First-principles data

[RPBE] scandium trialuminide in Pm3̄m, S replacing Al (SAl) (remark: not checked against measurements): relative formation energy of S (most stable site = 0) under extreme Al-rich conditions, at which a native defect forms at no energy cost = 0.41 eV, relative formation energy of S (most stable site = 0) under extreme Sc-rich conditions, at which a native defect forms at no energy cost = 0.00 eV, E_f − E_f,min for S sites at mid-range chemical potentials = 0.00 eV